Computed values

When CrSeI in No. 131 is calculated with DFT-r2SCAN, the E_f is -0.7 eV/atom.

When InSnBr3 in R3c is calculated with r2SCAN+rVV10, the net magnetic moment μ is 0.0 μB/atom.

We ran DFT-HSE06 on antiperovskite rubidium auride oxide and found that its calculated VBM–CBM gap is 1.1 eV.

When MgPdAl in No. 62 is calculated with DFT-r2SCAN, the α_sol (flat surface) is 27 %, the plasmonic figure of merit −ε′/ε″ at 633 nm is 1.08, the optical reflectivity at a wavelength of 633 nm is 74 %, the daylight transmittance at a film thickness of 10 nm is 32 % and the reflectance contrast between polarisations at 633 nm is 4 points.

We ran DFT-HSE06 on SrCu2O2 in I41/amd and found that its calculated minimum vertical gap between the valence and conduction bands is 3.12 eV. When it is measured, the band gap is 3.2 eV (p-type).

When NaCo(CO3)2 in No. 148 (compare: mixture) is calculated with RPBE, the RPBE band gap is 1.32 eV.

We ran DFT-HSE06 on K3AuS3 in No. 136 and found that its calculated minimum vertical gap between the valence and conduction bands is 2.33 eV.

We ran DD-r2SCANH with spin-orbit coupling on Cs2O2 in Immm and found that its calculated VBM–CBM gap is 4.8 eV.

We ran DFT-r2SCAN on La2NI2Cl in No. 72 and found that its D_calc is 5.25 g cm⁻³, its signed distance to the hull of all other phases (positive above) is -30 meV/atom and its cohesive energy of the solid is 4.86 eV/atom.

We ran an independent-particle absorption spectrum (r2SCAN+rVV10, shifted to HSE06's gap) on PdAu2Cl4 in I4/m and found that its birefringence at 589 nm is 0.190, its index of refraction at 589 nm is 2.25 and its calculated energy of the absorption threshold above the fundamental gap is 0.41 eV.

When AlSnO3 in No. 162 is calculated with an independent-particle absorption spectrum (r2SCAN+rVV10, shifted to G0W0's gap), the Abbe number Vd is 30.9, the polarization anisotropy of the absorption onset is 0.64 eV, the maximum theoretical power conversion efficiency (PCE) of a solar absorber layer 500 nm thick is 0.0 %, the α(230 nm) is 13.45 per μm, the birefringence at 230 nm is 0.521 and the index of refraction at 230 nm is 2.33.

When MgPt in No. 123 is calculated with DFT-PBEsol, the intrinsic (phonon-limited) resistivity along the easy transport direction at 300 K is 2.11 μΩ-cm, the resistivity anisotropy ρ_max/ρ_min is 1.39 and the ρ(300 K) for 8 nm × 8 nm wire is 11.2 μΩ-cm.